Computed values

Sr2Ag3GaSn4 in P-4m2 / DFT-r2SCAN / lattice parameter along the a axis 4.588 Å / c 12.06 Å / crystal density 6.823 g/cm^3 / mean NN distance 2.919 Å
CTe2 in Pbcn, +1.6% biaxial strain in the (001) plane / HSE06+D3 / lattice parameter along the a axis 6.734 Å / lattice parameter b 8.708 Å / c 8.071 Å / crystal density 3.750 g/cm^3 / mean NN distance 1.895 Å / smallest first-neighbour distance of carbon 1.895 Å
CsRbCu2F6 in I422, at 4 GPa / DFT-r2SCAN (remark: doubtful) / lattice parameter along the a axis 5.939 Å / c 7.891 Å / mean NN distance 2.098 Å / smallest first-neighbour distance of copper 1.875 Å / longest Cu bond length in the first coordination shell 1.973 Å
Pd3Al in Fm-3m / DFT-r2SCAN / lattice parameter along the a axis 6.164 Å / crystal density 9.819 g/cm^3 / mean NN distance 2.669 Å